Computed values

Q: What does r2SCAN give for monoclinic Ga2S3 in Cc (remark: signs depend on the cell's orientation)?
A: The clamped-ion electro-optic coefficient r33 is 2.42 pm/V, the clamped-ion electro-optic coefficient r13 is -1.10 pm/V, the clamped-ion electro-optic coefficient r51 is -1.07 pm/V, the clamped-ion electro-optic coefficient r23 is -0.78 pm/V, the clamped-ion electro-optic coefficient r42 is -0.76 pm/V and the clamped-ion electro-optic coefficient r31 is 0.20 pm/V.

Task: estimate the r²SCAN with spin–orbit coupling result for electrons in Li3SbO4 in P2/c.
Answer: maximum power factor divided by relaxation time at room temperature 3.1 ×10¹⁰ W/(m K² s), maximum power factor divided by relaxation time at 600 K 8.5 ×10¹⁰ W/(m K² s) and maximum power factor divided by relaxation time at 900 K 15 ×10¹⁰ W/(m K² s)

Q: What does r²SCAN+rVV10 give for HgCd3Te4 in P-43m (at 300 K)?
A: The 3rd-order/2nd-order force ratio in percent for thermal displacements with classical statistics is 25, the percentage share of four-phonon interactions in the scattering of heat-conducting phonons is 39 and the percentage contribution of tunneling to thermal conductivity is 8.

Q: What does r2SCAN give for Ba2CuGe2O7 in P-421m?
A: The root-mean-square displacement of Ba along one axis at 298 K is 0.102 Å, the root-mean-square displacement of Cu along one axis at 298 K is 0.104 Å, the root-mean-square displacement of Ge along one axis at 298 K is 0.082 Å and the root-mean-square displacement of O along one axis at 298 K is 0.126 Å.

Q: What does r²SCAN+U give for CuMn2(PO4)2 in P-1?
A: The Cu rms displacement from equilibrium along a, ⟨u_a²⟩^(1/2), at 298 K is 0.073 Å, the root mean square displacement (RMSD) of Cu along the crystallographic b axis at 298 K is 0.084 Å, the root-mean-square displacement of copper along the c axis at 298 K is 0.098 Å, the Mn rms displacement from equilibrium along a, ⟨u_a²⟩^(1/2), at 298 K is 0.104 Å, the root mean square displacement (RMSD) of Mn along the crystallographic b axis at 298 K is 0.089 Å and the root-mean-square displacement of manganese along the c axis at 298 K is 0.083 Å.

Task: estimate the r2SCAN result for the Ga 2p core level of CuAu-ordered Ga2SbAs in P-4m2 (reference: gallium, in space group 64).
Answer: electron binding energy with the valence band edge Ev taken as zero 1116.83 eV, XPS chemical shift 0.43 eV, initial-state component of the XPS chemical shift -0.02 eV and screening contribution to the core-level shift 0.45 eV

Q: What does HSE06 give for electrons in Sc2W3O12 in Pbcn?
A: The 900 K Seebeck coefficient when doped to 1e+18 carriers per cubic centimeter is -734 μV/K, the 900 K Seebeck coefficient when doped to 1e+19 carriers per cubic centimeter is -535 μV/K, the 900 K Seebeck coefficient when doped to 1e+20 carriers per cubic centimeter is -338 μV/K and the 900 K Seebeck coefficient when doped to 1e+21 carriers per cubic centimeter is -147 μV/K.

Q: What does r²SCAN with spin–orbit coupling give for holes in Ba2CaTeO6 in Fm-3m?
A: The maximum power factor divided by relaxation time at room temperature is 33 ×10¹⁰ W/(m K² s), the maximum power factor divided by relaxation time at 600 K is 53 ×10¹⁰ W/(m K² s) and the maximum power factor divided by relaxation time at 900 K is 59 ×10¹⁰ W/(m K² s).

Task: estimate the r2SCAN result for Na2PtSe2 in Cmc2_1 (remark: signs depend on the cell's orientation).
Answer: piezoelectric strain coefficient d15 -2.3 pC/N, piezoelectric strain coefficient d24 -2.5 pC/N, piezoelectric strain coefficient d31 -0.2 pC/N, piezoelectric strain coefficient d32 0.2 pC/N and piezoelectric strain coefficient d33 3.1 pC/N

Task: estimate the r²SCAN with spin–orbit coupling result for holes in ilmenite-type ZnSiO3 in R-3.
Answer: 900 K Seebeck coefficient when doped to 1e+18 carriers per cubic centimeter 919 μV/K, 900 K Seebeck coefficient when doped to 1e+19 carriers per cubic centimeter 721 μV/K, 900 K Seebeck coefficient when doped to 1e+20 carriers per cubic centimeter 522 μV/K and 900 K Seebeck coefficient when doped to 1e+21 carriers per cubic centimeter 324 μV/K

Task: estimate the r2SCAN result for BaLaMgNbO6 in F-43m.
Answer: largest purely electronic Pockels coefficient rel 1.26 pm/V and real part of the refractive index 2.16

Task: estimate the r²SCAN and r²SCAN+rVV10 result for K3AsS3 in P213 (remark: signs depend on the cell's orientation).
Answer: optical-phonon contribution to the Pockels tensor element r41 0.35 pm/V